Simulation summary

Al3As3N8 (Pm) by SevenNet-l3i5 (machine-learned potential) -> formation energy -0.31 eV per atom
cubic magnesium fluorozirconate by DFT (PBE) -> lattice constant a 8.056 Å, density 2.916 g/cm³, mean distance to the nearest neighbour 2.005 Å, shortest distance from Mg to its first shell of neighbours 2.002 Å, longest distance from Mg to its first shell of neighbours 2.002 Å
HfW (R3̄m) by DFT (r2SCAN) -> density of states within about 0.2 eV of the Fermi level 1.266 states/eV per atom, mean Fermi velocity 4.703 10⁵ m/s, energy relative to the P4/mmm structure 110.9 meV/atom
AuMg₃ (P6₃/mmc) by PET-MAD-S 1.6 (machine-learned potential) -> formation energy -0.37 eV per atom
GeSSe, sheet, on the lattice of SnSSe by DFT (r2SCAN) (remark: doubtful) -> ionization energy 6.64 eV
NiRu (R3̄m) by PW91 -> density of states within about 0.2 eV of the Fermi level 1.285 states/eV per atom, mean Fermi velocity 3.782 10⁵ m/s
plumbous oxide, isolated sheet, biaxial in-plane strain ε = +0.75% by r²SCAN+rVV10+SOC -> ionization energy 5.04 eV
CuAlTe2 (Amm2) by PBE+D3(BJ) -> formation energy -0.05 eV per atom